Simulation summary

compound	method	remark	E_seg relative to the most stable bulk Ag site (negative = bound) [eV]
oxygen grain-boundary diffusion along the CSL Σ5 (310)[001] symmetric tilt boundary in face-centred cubic silver	GGA-PBEsol	the same calculation in r2SCAN missed its lab check	-0.91